DFT results

In2 P1 Sb1 (Cm) / SCAN+rVV10 / calculated energy band gap 0.00 eV
La1 Pt4 Zn2 (I4/mmm) / AM05 / average DOS within approximately ±0.2 eV of the Fermi level 0.493 states/eV per atom
C1 Ge1 Si8 (R3m), +0.5% biaxial strain parallel to (10-10) / DFT-r2SCAN (remark: without LO-TO splitting) / highest optical phonon frequency at Γ 731 cm-1
Au5 Cu1 (P4/mmm) / EAM (force field) / volume 16.1 A^3/atom
In1 Li1 Rh2 (Fm-3m) / TM / volume 14.6 A^3/atom
Al1 Hf1 Ti6 (P-6m2) / DFT (LDA) / average DOS within approximately ±0.4 eV of the Fermi level 1.094 states/eV per atom
Ba2 Cd1 Sr2 Zn1 (Amm2) / DFT-PBEsol / ΔHf -0.16 eV per atom
Ba1 Mg1 O8 Si2 Sr2 (P-3m1) / DFT-r2SCAN / ΔHf -3.27 eV per atom
Br2 Cd1 Cl2 Li2 (Cmmm) / DFT-HSE06 / θD from the mean sound velocity 180.4 K
VNb2C2 (R-3m) / DFT-r2SCAN / volume 12.0 A^3/atom
Ba3 Se1 (R-3m) / AM05 / average DOS within approximately ±0.4 eV of the Fermi level 1.304 states/eV per atom
Au1 Pd2 (Fm-3m) / DFT-HSE06 / volume 19.3 A^3/atom
Ba1 O6 Pt1 Se1 (P312) / DFT-PBEsol / calculated minimum vertical band gap 2.088 eV
Co1 O2 Pt1 (R-3m), +2.4% biaxial strain parallel to (0001) / vdW-DF-C09 / average vF 6.303 10⁵ m/s / strain-induced change in total energy 14.97 meV per atom / avg. in-plane stress (+ = tension) 9.615 GPa
K2 S1 Se5 Sn2 (P1) / DFT-HSE06 (remark: doubtful: it includes the strain energy of another functional's geometry) / excess enthalpy over a mechanical mixture of P-1 KSnS3 and P-1 KSnSe3 8.313 meV per atom
Ge2 Mg1 S2 Se1 (Immm) / SevenNet-l3i5 (machine-learned potential) / softest optical mode frequency at q = 0 (negative if unstable) -155.7 cm-1
LaYCu2S4 (P-3m1), +1.5% biaxial strain in the (11-20) plane / WC / calculated energy band gap 1.66 eV
Al1 O8 Sc1 Ta2 (Cmmm) / DFT-PBEsol / ΔHf -3.11 eV per atom
La1 N1 O1 Sr1 (R3m) / DFT-r2SCAN / calculated minimum vertical band gap 1.964 eV
Ge1 In2 N4 Zn1 (I-42m) / DFT-HSE06 / softest optical mode frequency at q = 0 (negative if unstable) 144.3 cm-1
Ca1 In1 Pb1 Sc1 (F-43m) / optB88-vdW / volume 26.7 A^3/atom
NbAs (niobium arsenide) (P-6m2) / PBEsol+DMFT / largest persistent d-electron local moment in the paramagnet 0.061 Bohr magnetons / max. instantaneous d moment 1.728 Bohr magnetons / ratio of the quasiparticle effective mass to the band mass 1.101
O1 P1 Y1 Zn1 (P4/nmm) / DFT-r2SCAN / calculated minimum vertical band gap 1.628 eV
Al2 Mo1 W1 (Pmmm) / optB88-vdW (remark: doubtful) / average vF 5.717 10⁵ m/s